First-principles data

Within transition-state theory on r²SCAN+rVV10, a single Ru adatom at an A step (with a square microfacet) of Au(111) (remark: this method missed its lab check on barriers; the adatom is metastable, as it's lower once it enters or rearranges the surface; the prefactor is assumed, and may be tenfold off; only a scale, as the barrier is under 3 kT) is found to have a push-out rate per path for descending the step at 25 °C of 1.5e+12 s⁻¹, a push-out rate per path for descending the step at 100 °C of 1.6e+12 s⁻¹, a push-out rate per path for descending the step at 250 °C of 1.8e+12 s⁻¹ and a push-out rate per path for descending the step at 400 °C of 1.9e+12 s⁻¹.